DFT results

Q: What does GGA-PBEsol give for Rh5Ge3 in Cmmm, no. 65 (with the lattice vectors of Rh5Sn3) (remark: without LO-TO splitting)?
A: The highest-frequency Γ mode without LO–TO splitting is 210 cm^-1.

Q: What does MEAM (force field) give for A15 Fe (+2.4% biaxial strain parallel to (001)) (remark: without LO-TO splitting)?
A: The highest-frequency Γ mode without LO–TO splitting is 395 cm^-1.

Task: estimate the HSE result for WAlO4 in C2/m (+4.5% shear strain between [100] and [010]) (remark: without LO-TO splitting).
Answer: highest-frequency Γ mode without LO–TO splitting 910 cm^-1

Q: What does HSE give for Li2Ni3Si in R-3m (remark: without LO-TO splitting)?
A: The highest-frequency Γ mode without LO–TO splitting is 450 cm^-1.

Q: What does HSE give for Al4CO4 in Cmc21, no. 36 ([001] axis strained uniaxially by +1.5%) (remark: without LO-TO splitting)?
A: The highest-frequency Γ mode without LO–TO splitting is 915 cm^-1.

Task: estimate the rev-vdW-DF2 result for SnGaKS4 in I-4, no. 82 (remark: without LO-TO splitting).
Answer: highest-frequency Γ mode without LO–TO splitting 341 cm^-1

Task: estimate the HSE result for SnSrBaGe in Amm2, no. 38 (remark: without LO-TO splitting).
Answer: highest-frequency Γ mode without LO–TO splitting 173 cm^-1

Q: What does PET-MAD-S 1.6 (machine-learned potential) give for LiBrF6 in R-3m, no. 166 (remark: without LO-TO splitting)?
A: The highest-frequency Γ mode without LO–TO splitting is 567 cm^-1.

Q: What does GGA-PBEsol give for AuSrP in P-6m2, no. 187 (remark: without LO-TO splitting)?
A: The highest-frequency Γ mode without LO–TO splitting is 238 cm^-1.

Q: What does SevenNet-l3i5 (machine-learned potential) give for Zn2Mg2CdSe5 in R3m, no. 160 (remark: without LO-TO splitting)?
A: The highest-frequency Γ mode without LO–TO splitting is 296 cm^-1.

Q: What does HSE give for Zn2TaMg in Fm-3m, no. 225 (remark: without LO-TO splitting)?
A: The highest-frequency Γ mode without LO–TO splitting is 263 cm^-1.

Task: estimate the HSE result for La3As2Se in Immm (on the lattice of La3As2S) (remark: without LO-TO splitting).
Answer: highest-frequency Γ mode without LO–TO splitting 182 cm^-1